{"formula": "BiO2", "sg": "Pnna", "xc": "hybrid DFT (HSE06)", "heat of formation [eV per atom]": -0.91}
{"formula": "Nb3SbSe6", "sg": "P6322", "xc": "r2SCAN+rVV10", "theoretical density [g cm⁻³]": 6.39, "energy above the convex hull of competing phases [meV atom⁻¹]": 53, "E_coh per atom [eV per atom]": 4.79, "electronic DOS g(EF) [per eV per atom]": 0.04}
{"formula": "Sc2TeS", "sg": "R3m, no. 160", "xc": "r2SCAN+rVV10", "shear modulus of elasticity [GPa]": 57, "elastic modulus [GPa]": 142}
{"formula": "Zr3Fe3SiP2", "sg": "P-62m", "xc": "DFT (r2SCAN)", "theoretical density [g cm⁻³]": 6.64, "energy above the convex hull of competing phases [meV atom⁻¹]": -22, "E_coh per atom [eV per atom]": 5.67, "electronic DOS g(EF) [per eV per atom]": 0.28}
{"formula": "Ag12Cd12Ga11CmTe36", "sg": "Cm, no. 8", "xc": "r2SCAN+rVV10", "theoretical density [g cm⁻³]": 5.98, "energy above the convex hull of competing phases [meV atom⁻¹]": 36, "E_coh per atom [eV per atom]": 2.90}
{"formula": "Ga8BiAs7", "sg": "F-43m", "xc": "hybrid DFT (HSE06)", "calculated band gap [eV]": 0.57}
{"formula": "CdAl3SnAs5", "sg": "P1, no. 1", "case": "neutral Cd vacancy (V_Cd), Cd-rich limit", "xc": "r2SCAN+rVV10", "energy of formation [eV]": 3.02}
{"formula": "MgBe4N3", "sg": "P-3m1, no. 164", "case": "NSP calculation", "xc": "DFT (r2SCAN)", "theoretical density [g cm⁻³]": 2.68, "E_coh per atom [eV per atom]": 4.92, "electronic DOS g(EF) [per eV per atom]": 0.095}
{"formula": "NbVB2", "sg": "Cmcm, no. 63", "xc": "DFT (r2SCAN)", "heat of formation [eV per atom]": -0.86}
{"formula": "Fe7Ni16B6", "sg": "F-43m", "case": "(111) surface", "xc": "learned potential, on a structure that it relaxed and DFT didn't", "hydrogen adsorption energy predicted by a machine-learning interatomic potential on a structure optimised by the potential rather than by DFT [eV]": -0.65, "adsorption energy of OH predicted by a machine-learned interatomic potential on its own optimized structure, with no DFT optimization [eV]": -0.70, "MLIP adsorption energy of H relative to that of OH (MLIP-relaxed structure, no DFT relaxation) [eV]": 0.05}
{"formula": "Ti3ZnGa8", "sg": "P4/mmm, no. 123", "xc": "DFT (r2SCAN)", "theoretical density [g cm⁻³]": 6.99, "energy above the convex hull of competing phases [meV atom⁻¹]": 45, "E_coh per atom [eV per atom]": 3.54, "electronic DOS g(EF) [per eV per atom]": 0.43}
{"formula": "Mg9In14GeS32", "sg": "Cmm2", "case": "(111) surface", "xc": "DFT (r2SCAN)", "surface formation energy [J/m^2]": 0.58}
{"formula": "Rb2HgCd2Te4", "sg": "I222, no. 23", "xc": "r2SCAN+rVV10", "atomic volume [Å³/atom]": 36.1}
{"formula": "La21As16Te8", "sg": "P-3m1", "xc": "r2SCAN+rVV10", "heat of formation [eV per atom]": -1.77}
{"formula": "Pt4CuAl", "sg": "Cm, no. 8", "xc": "DFT-LDA", "bulk modulus B [GPa]": 260}
{"formula": "Ba9Sn4O17", "sg": "I-4", "xc": "DFT (r2SCAN)", "heat of formation [eV per atom]": -2.61}